DFT results

crystal; symmetry; case; theory; γ_surf [J m-2]
orthorhombic VSr₂O₄Cl(0 1 1); Pbcm; O termination above Cl; r2SCAN; 0.62